Computed values

| Formula | Symmetry | Case | Method | Result |
|---|---|---|---|---|
| TiSn3S4Se4 | Pm | +1.5% uniaxial strain along [010] | rev-vdW-DF2 | density of states within about 0.4 eV of the Fermi energy 0.298 states/eV per atom; energy relative to the unstrained structure 1.444 meV per atom; uniaxial stress (tension positive) 1.209 GPa |
| Pb2ZrSnO6 | Pm, No. 6 | - | r²SCAN | calculated lowest direct band-gap energy E_dir 3.140 eV |